Computed values

* InSbTe3 (space group Cmc21): r2SCAN+D3(BJ) density ρ 6.318 g/cm3, average nearest-neighbour interatomic distance 2.938 Å, unit-cell edge length a 4.261 Å, unit-cell edge length b 21.11 Å, lattice constant c 7.238 Å, mean radius of the first coordination shell around the tellurium site 3.043 Å
* SiSe2 (space group Cc): PBEsol density ρ 3.829 g/cm3, average nearest-neighbour interatomic distance 2.293 Å, unit-cell edge length a 6.151 Å, unit-cell edge length b 10.32 Å, lattice constant c 10.17 Å, conventional-cell β 91.60 ° [observed: SiSe2 (phase not stated): density = 3.665 g/cm³]